DFT results

We ran r2SCAN+rVV10 on rutile TiO$_2$ with 4 Ti replaced by V, plus 1 Ti vacancy, per 16 formula units (most stable configuration found, fully relaxed cell, C2 symmetry) (remark: not checked against measurements) and found that its O weight at the valence band maximum (VBM) is 0.95, its normalized projection of the CBM onto V atoms is 0.56, its normalized projection of the CBM onto Ti atoms is 0.32 and its normalized projection of the CBM onto O atoms is 0.12.
We ran r2SCAN+rVV10 on the 8-formula-unit SrHfO$_3$ perovskite supercell with 1 In substituted for Hf and 1 F for O (most stable configuration found, fully relaxed cell, P1 symmetry) (remark: not checked against measurements) and found that its O weight at the valence band maximum (VBM) is 0.86, its In weight at the valence band maximum (VBM) is 0.09, its normalized projection of the CBM onto Hf atoms is 0.85, its normalized projection of the CBM onto Sr atoms is 0.09 and its normalized projection of the CBM onto O atoms is 0.06.
We ran r2SCAN+rVV10 on (Zn, Ta) co-doped rutile TiO$_2$ with 2 Zn and 4 Ta on Ti sites in 12 formula units (lowest arrangement found, stress-free, space group Cmmm) (remark: not checked against measurements) and found that its O weight at the valence band maximum (VBM) is 0.99, its normalized projection of the CBM onto Ti atoms is 0.76, its normalized projection of the CBM onto Ta atoms is 0.19 and its normalized projection of the CBM onto O atoms is 0.05.
We ran r2SCAN+rVV10 on a superlattice of alternating (001) layers of perovskite SrTiO$_3$ and LaScO$_3$ (1 cation layers alternating with 1, unstressed Pc phase) (remark: not checked against measurements) and found that its O weight at the valence band maximum (VBM) is 0.94, its normalized projection of the CBM onto Ti atoms is 0.88 and its normalized projection of the CBM onto O atoms is 0.09.
When Ruddlesden-Popper Ca4Zr3O10 ((001) film at +2% biaxial strain, space group Pc) is calculated with r2SCAN+rVV10 (remark: not checked against measurements; the Ruddlesden-Popper cell can't hold tilts that may lower it), the O weight at the valence band maximum (VBM) is 0.94, the normalized projection of the CBM onto Zr atoms is 0.86, the normalized projection of the CBM onto Ca atoms is 0.08 and the normalized projection of the CBM onto O atoms is 0.06.
We ran r2SCAN+rVV10 on a (001) superlattice of perovskite SrTiO3 and SrHfO3 (3 and 1 cation planes in turn, stress-free, space group Pc) (remark: not checked against measurements; its symmetry isn't settled) and found that its O weight at the valence band maximum (VBM) is 0.98, its normalized projection of the CBM onto Ti atoms is 0.90 and its normalized projection of the CBM onto O atoms is 0.07.
When the 8-formula-unit CaTiO$_3$ perovskite supercell with 4 Nd substituted for Ca and 4 Al for Ti (one special quasirandom structure, stress-free, space group P1) is calculated with r2SCAN+rVV10 (remark: not checked against measurements; 4f levels left out), the O weight at the valence band maximum (VBM) is 0.95, the normalized projection of the CBM onto Ti atoms is 0.88 and the normalized projection of the CBM onto O atoms is 0.10.